Simulation summary

BaNiIrSi2 [I-4m2] / hybrid DFT (HSE06) (remark: doubtful: it includes the strain energy of another functional's geometry) / formation energy: -0.68 eV per atom
Ca2GeF8 [C2/m], on the lattice of Sr2GeF8 / GW (G₀W₀@PBEsol) / calculated band gap: 9.38 eV
MgMoN2 [P-6m2] / DFT (PBEsol) / density of states within about 0.4 eV of the Fermi level: 0.375 states/eV per atom / energy relative to the P63/mmc order: 456.9 meV/atom
Mn4 Ta1 Ti3 [C2/m] / HISS / density of states within about 0.4 eV of the Fermi level: 0.872 states/eV per atom
Ga1 N2 Y1 [P-3m1] / MACE-MPA-0 (machine-learned potential) / volume: 12.3 Å³ per atom
Cd3 Se2 Te1 [P2/m] / BEEF-vdW (remark: doubtful: it includes the strain energy of another functional's geometry) / formation energy: -0.39 eV per atom
H2 Pb1 Sr3 [Cmcm], lattice fixed to that of Ca₃PbH₂ / MN15-L / calculated band gap: 0.24 eV
Na2 Ni1 O2 [Immm], -1.5% (100) biaxial strain / DFT (r2SCAN) / lattice constant a: 2.844 Å / lattice constant b: 4.465 Å / lattice constant c: 9.298 Å / density: 3.844 g/cm³ / mean distance to the nearest neighbour: 2.037 Å / shortest distance from Na to its first shell of neighbours: 2.270 Å
Ba2 Cu1 Pt1 [R3m], -2.25% equibiaxial strain in (0001), other strain components zero / MS1 / calculated band gap: 0.00 eV
epsilon-Cu₃Sn [Pmmn], sheared by +1.5% between the [010] and [100] axes / DFT (PBEsol) / density of states within about 0.2 eV of the Fermi level: 0.267 states/eV per atom / energy relative to the unstrained cell: 0.662 meV/atom / shear stress: 0.980 GPa
Ca2Ir4InGe3 [P-4m2] / mBEEF / density of states within about 0.2 eV of the Fermi level: 0.410 states/eV per atom
Mg1 Pb1 Se2 [I-42d] / hybrid DFT (HSE06) / density: 4.972 g/cm³ / mean distance to the nearest neighbour: 2.684 Å / lattice constant a: 6.500 Å / lattice constant c: 12.31 Å / mean distance from the Pb site to its 4 nearest neighbours: 2.967 Å
S1 V1 [P6₃mc] / vdW-DF-cx / density of states within about 0.2 eV of the Fermi level: 0.902 states/eV per atom / mean Fermi velocity: 2.197 10⁵ m/s / spin polarisation near the Fermi level: 34.51 % / largest spin moment on one atom: 2.469 μB
CaH2 [P42/mnm] / DFT (PBEsol) / formation energy: -0.47 eV per atom [experiment: CaH2 (orthorhombic, C29 type, Pnma): formation enthalpy = -45.1 kcal/mol, or -0.652 eV/atom]
Al1 Ga1 N2 [P3m1] / DFT (PBEsol) / lattice constant a: 3.146 Å / lattice constant c: 5.096 Å / density: 4.741 g/cm³ / mean distance to the nearest neighbour: 1.909 Å / shortest distance from N to its first shell of neighbours: 1.898 Å / longest distance from N to its first shell of neighbours: 1.960 Å
Mo2 S2 Se4 Ti1 [P-3m1] / r2SCAN+rVV10 / density of states within about 0.2 eV of the Fermi level: 0.376 states/eV per atom
Ba4 Pt1 [Pm-3m], -0.75% (001) biaxial strain / DFT (PBEsol) / volume: 47.9 Å³ per atom
Cd4 O5 Sr1 [C2/m] / MACE-MPA-0 (machine-learned potential) / volume: 14.3 Å³ per atom
Al1 O8 Ta2 Ti1 [P2] / DFT (PBEsol) / mean distance from the Ti site to its 6 nearest neighbours: 2.005 Å
Ba1 Ni1 O6 Sb1 Sr1 [F-43m], +2% (001) biaxial strain / SCAN+rVV10 / density of states within about 0.2 eV of the Fermi level: 0.172 states/eV per atom
Ce5P4S [Immm] / PET-OMat-S (machine-learned potential) / volume: 24.1 Å³ per atom
C2 Ca1 [I4/mmm], -2.4% (110) biaxial strain / DFT (PBEsol) / hole mass (harmonic mean over directions): 1.889 m_e / energy relative to the unstrained cell: 11.97 meV/atom / mean in-plane stress, positive in tension: -5.375 GPa
B2 C2 La3 N2 [C2/m], +0.5% (100) biaxial strain / WC / density of states within about 0.2 eV of the Fermi level: 0.228 states/eV per atom
Al2 Ge1 Se1 [I-42d], -1.6% (001) biaxial strain / DD-r2SCANH / calculated smallest direct gap: 2.150 eV
Ir10 Nb1 V1 [C2/m], lattice fixed to that of ZrNbIr₁₀ / vdW-DF-cx / density of states within about 0.4 eV of the Fermi level: 0.771 states/eV per atom
S3 Sn2 Te3 Zr1 [P3m1], uniaxially strained by -0.8% along [11-20] / rev-vdW-DF2 / volume: 27.0 Å³ per atom
Mn1 Sn2 [I4/mcm] / optB88-vdW / calculated band gap: 0.00 eV
In3GaSe3S [R3m], +3.6% shear strain between [11-20] and [0001] / r2SCAN+D3(BJ) / hole mass (harmonic mean over directions): 0.265 m_e / energy relative to the unstrained cell: 1.015 meV/atom / shear stress: 0.331 GPa
Al1 Co2 Cu4 [C2/m], -3% (001) biaxial strain / PET-OMat-S (machine-learned potential) / volume: 11.5 Å³ per atom
Ga2 O6 Sr3 [I4/mmm] / MACE-MPA-0 (machine-learned potential) / lowest optical phonon at the zone centre (negative if imaginary): 80.24 cm⁻¹
Ge4SeTe3 [Cm], -3.6% biaxial strain in the (001) plane, other dimensions held / HSE12 / calculated smallest direct gap: 0.852 eV
InGa5AsSb5 [P3m1], +2.4% uniaxial strain along [0001], other dimensions held / PET-OMat-S (machine-learned potential) / energy relative to the unstrained cell: 4.844 meV/atom / uniaxial stress, positive in tension: 2.080 GPa